rock-salt YSb [Fm-3m] by optB86b-vdW => orientation-averaged Poisson's ratio 0.251, C12 16.1 GPa, C13 16.1 GPa